DFT results

Within MACE-MPA-0 (machine-learned potential), monoclinic ordered RuNiGe$_{0.75}$Si$_{1.25}$ in Pm, monoclinic is found to have a wavenumber of the lowest-lying optical phonon at the Brillouin zone centre (negative if imaginary) of 84.95 cm-1.
double perovskite Sr$_2$AlSbO$_6$ (+2.25% uniaxial strain parallel to [110]) was studied in DFT (PBE), where its wavenumber of the lowest-lying optical phonon at the Brillouin zone centre (negative if imaginary) equals -104.3 cm-1, its average ε$_∞$ equals 4.033 and its n$_∞$ (orientational average) equals 2.008.